{"formula": "wurtzite zinc(II) oxide", "sg": "P63mc", "case": "N at the O position (NO), charge 0, 1 unpaired e⁻, defect conc. 1E20/cm³", "xc": "r²SCAN + T-matrix and Boltzmann transport", "remark": "this method missed its lab check; leaves out scattering by the defect's spin or reorientation; the change in the bonds probably reaches beyond the atoms calculated; the longest shear waves are probably too slow", "mean phonon-defect scattering rate (0.5 THz) [ns⁻¹]": 0.049, "mean phonon-defect scattering rate (1 THz) [ns⁻¹]": 0.56}